Calculations on Ti2PoO6 (No. 60) with PBEsol-1/2 yield a direct–fundamental bandgap difference ΔEg (PBEsol-1/2) of 0.10 eV.